monoclinic Te<sub>2</sub>O<sub>5</sub>(10-1) with an orthorhombic As<sub>2</sub>O<sub>5</sub>(101) overlayer | r2SCAN+rVV10 | work per unit area to separate the interface into two free surfaces: 0.562 J m-2 | shortest interatomic distance across the interface: 1.80 Å | interface dipole: 0.383 eV
cubic CoGa(110) with a bcc V(110) overlayer | r2SCAN+rVV10 | work per unit area to separate the interface into two free surfaces: 5.45 J m-2 | shortest interatomic distance across the interface: 2.50 Å | junction contact potential: 0.274 eV
Os(0001) on ZrN(001) (rock salt structure) | r2SCAN+rVV10 | reversible work per unit area to separate the interface into two free surfaces: 3.38 J m-2 | interfacial work of adhesion (bounded above by 2γ of the metal): 3.38 J m-2 | θ<sub>c</sub>: 94.2 degrees | interfacial distance: 2.51 Å
hexagonal BaAg<sub>5</sub>(0001) with a fcc Ag(111) overlayer | r2SCAN+rVV10 | work per unit area to separate the interface into two free surfaces: 2.13 J m-2 | shortest interatomic distance across the interface: 2.82 Å | junction contact potential: 0.278 eV
rhombohedral CaUO<sub>4</sub>(01-12) with a fcc Ag(111) overlayer | r2SCAN+rVV10 (remark: this method failed a lab check: work of separation) | work per unit area to separate the interface into two free surfaces: 0.749 J m-2
trigonal SnS<sub>2</sub>(0001) with a CsCl-type TbZn(111) overlayer | r2SCAN+rVV10 (remark: this method failed a lab check: work of separation) | work per unit area to separate the interface into two free surfaces: 4.32 J m-2
Pm-3m RbHgF3(110) on I-42d CuGaSe2(110) | r2SCAN+rVV10 | work per unit area to separate the interface into two free surfaces: 0.952 J m-2 | shortest interatomic distance across the interface: 1.82 Å | interface dipole: 0.136 eV
hexagonal WS<sub>2</sub>(0001) with a tetragonal AgInSe<sub>2</sub>(103) overlayer | r2SCAN+rVV10 | work per unit area to separate the interface into two free surfaces: 0.220 J m-2 | shortest interatomic distance across the interface: 2.72 Å | interface dipole: 0.300 eV
cubic ScNiBi(110) with a cubic Xe(110) overlayer | r2SCAN+rVV10 | work per unit area to separate the interface into two free surfaces: 0.268 J m-2 | shortest interatomic distance across the interface: 3.23 Å | interface dipole: -1.10 eV
rock-salt LiF(100) with a hexagonal Nb<sub>2</sub>AlC(10-10) overlayer | r2SCAN+rVV10 (remark: this method failed a lab check: work of separation) | work per unit area to separate the interface into two free surfaces: 0.278 J m-2
cubic LaMg<sub>2</sub>(100) with a bcc Li(100) overlayer | r2SCAN+rVV10 | work per unit area to separate the interface into two free surfaces: 1.25 J m-2 | shortest interatomic distance across the interface: 2.74 Å | junction contact potential: -0.144 eV
rhombohedral Bi<sub>2</sub>Te<sub>3</sub>(0001) with a monoclinic ZrTe<sub>3</sub>(001) overlayer, lattice match 2 | r2SCAN+rVV10 (remark: this method failed a lab check: work of separation) | work per unit area to separate the interface into two free surfaces: 0.321 J m-2